First-principles data

[r2SCAN] trigonal YInAlN3 in P3m1, Si_{N} center (next to 3 Al and 3 Y), 1 of 12 replaced: highest spin moment of any atom = 0.145 μB
[PET-OMAD-S (machine-learned potential)] AgTeSe2 in I4/mmm: compression modulus = 65 GPa
[RPBE+D3] Zn3SeTe2 in P3m1: effective mass of electrons = 0.10 m_e
[SevenNet-l3i5 (machine-learned potential)] Pb3GeS4, sheet: highest Gamma-point phonon wavenumber of the calculated cell = 296.8 1/cm
[PBE] Zn2Al5 in C2/m, Ge substituting for Al (next to 6 Al and 6 Zn), 4% Ge: unit-cell parameter a = 9.619 Å, lattice constant b = 2.864 Å, lattice constant c = 8.348 Å, doped-site bond distance d_avg, averaged over the 12 nearest neighbours = 2.879 Å, relative change in volume per atom = 0.588 %
[r2SCAN] rock salt niobium carbide in Fm-3m: D(E) averaged from about 0.2 eV below to about 0.2 eV above EF = 0.352 states/eV per atom, average electron speed at the Fermi level = 8.441 10⁵ m/s
[PBEsol] Hf4Al2CN in P-3m1, (11-20) surface, 4.8 Å film: workfunction = 3.65 eV
[PBE] Sn in Fm-3m, (110) surface, 8.5 Å film: average nearest-neighbor distance = 3.189 Å, extent of the slab's atomic coordinates along the surface normal = 6.265 Å, minimum distance between any two atoms = 3.132 Å
[PBE0@PBE] BiSbSe2Te, sheet: valence band maximum below the vacuum level = 6.26 eV
[SevenNet-l3i5 (machine-learned potential)] tetragonal LaSi2TaO8 in I-4m2: cell volume per atom = 12.0 A^3/atom
[PBE] monoclinic K4NiPdAs4 in C2/m (remark: doubtful: the gap is so narrow that the bands may be inverted): effective mass of electrons = 0.27 m_e
[LDA] WSSe in R3m, sheet, 1 layer: direction-averaged hole mass mh (harmonic mean) = 0.473 m_e
[rSCAN] orthorhombic NbMo3Se8 in Pmm2: D(E) averaged from about 0.4 eV below to about 0.4 eV above EF = 0.259 states/eV per atom
[HSE06@PBE] polar orthorhombic hafnium oxide (100) surface in Pca2_1, t_film = 7.8 Å: computed bandgap energy = 5.93 eV [experiment: bulk HfO2 (monoclinic, P21/c): band gap = 5.7 eV]
[optB88-vdW] trigonal SnGe4C (11-20) surface in P3m1, t_film = 7.8 Å: valence band maximum below the vacuum level = 4.56 eV
[PBE] MoSTe, freestanding sheet (remark: doubtful): electron affinity χ = 3.39 eV
[r²SCAN+rVV10] InAlP2 in R3m, (11-20) surface, 4.0 Å film: valence band maximum below the vacuum level = 5.98 eV
[PBEsol] trigonal magnesium silicon nitride in P3m1, C_{N} center (4-fold site), 1 of 18 replaced: net magnetic moment of the simulation cell (spin only) = 1 μB, highest spin moment of any atom = 0.322 μB
[PET-OMat-S (machine-learned potential)] trigonal InGaAlP3 in P3m1, Al_{Ga}⁰ center (site 1 of 2), 36-atom cell, μi = μi(pure element): defect formation enthalpy ΔHf = -0.42 eV
[HSE06] ScBiSSeTe, sheet (remark: doubtful): electron affinity χ = 4.66 eV
[PBEsol] InAlSTe2, freestanding sheet (remark: doubtful): workfunction = 5.50 eV
[PET-OMat-S+D3(BJ) (machine-learned potential)] W2MoS5Se in Cm, sheet, 1 layer: cleaving energy = 0.52 J/m²
[PBE0] trigonal AlBNP in P3m1, Vac_{B}⁰ center, periodic cell with 36 atoms (remark: doubtful): net magnetic moment of the simulation cell (spin only) = 0.500 μB, highest spin moment of any atom = 0.055 μB
[PBE+D3] rhombohedral ordered Mg0.5Cd0.5SnO3 in R3, Vac_{Cd}⁰ center, periodic cell with 40 atoms: net magnetic moment of the simulation cell (spin only) = 1.999 μB, highest spin moment of any atom = 0.309 μB